First-principles data

## orthorhombic NbSi in No. 62
r2SCAN+rVV10 results
remark: doubtful: it includes the strain energy of another functional's geometry
relative energy vs. the Cmcm polymorph: 18.84 meV/atom